DFT results

r2SCAN+rVV10 predicts that C7H4O3S [P21/c] has a density-of-states mass of conduction electrons of 6.7 m_e, an effective conduction band density of states (300 K) of 4.4e+20 cm⁻³, an energy of the next conduction band above the lowest one of 0.00 eV, a hole effective mass mh* of 3.4 m_e, a hole density-of-states effective mass of 11 m_e and a valence band effective density of states Nv at 300 K of 9.1e+20 cm⁻³.
r2SCAN+rVV10 predicts that AsPTe2Y4 [P2/m] has an atomic volume of 26.2 Å³/atom.